First-principles data

crystal & space group & system & method & result \\
\hline
LaGaSe2 & No. 6 & - & hybrid DFT (HSE06) & calculated widest gap near the Fermi level 0.809 eV; calculated gap between filled and empty levels 0.809 eV \\
VSnS4 & P21/c & (001) surface, 6.2 Å film & DFT (PBEsol) & ionization energy 4.86 eV \\
LaZnSbS & No. 166 & Hf_La, substitution level 1/8 & r²SCAN+SOC & calculated gap between filled and empty levels 0.000 eV \\
chalcopyrite CuBSe2 & I-42d & - & rMS-RPBEl & calculated widest gap near the Fermi level 1.619 eV; calculated gap between filled and empty levels 1.619 eV \\
PrRuSi2(010) surface & No. 11 & slab thickness = 4.1 Å & DFT (PBEsol) & density of states within about 0.2 eV of the Fermi level 2.079 states/eV per atom; spin polarisation near the Fermi level 63.17 %; largest spin moment on one atom 2.163 μB \\
Ba3Mg2(101) surface & No. 123 & slab thickness = 16.8 Å & hybrid DFT (HSE06) & work function 2.66 eV \\
InSiTe3 & No. 162 & Ga_Te, substitution level 1/18 & vdW-DF & calculated gap between filled and empty levels 0.000 eV \\
CaTi2O4-type MgAl2O4 & - & As_Al, substitution level 1/20 & r²SCAN+rVV10 & calculated widest gap near the Fermi level 4.407 eV; calculated gap between filled and empty levels 4.407 eV \\